Simulation summary

When Fe2Co2Ni (space group R3m) is calculated with OFR2 (remark: doubtful: it includes the strain energy of another functional's geometry), the formation enthalpy is 0.1 eV per atom. We ran HSE06 on monoclinic YAgS₂ (space group P2/m, #10) and found that its formation enthalpy is -1.5 eV per atom. When rhombohedral CoNi₅Al₉ (space group R3, #146) is calculated with PBEsol, the formation enthalpy is -0.6 eV per atom. When Ti4GeN3 (space group P63/mmc) is calculated with PBEsol, the formation enthalpy is -1.6 eV per atom.